First-principles data

- LaRh2B2P (space group I4/mmm): GGA-PBEsol elastic constant C33 214.1 GPa, elastic constant C44 3.25 GPa, Poisson's ratio (Hill average) 0.392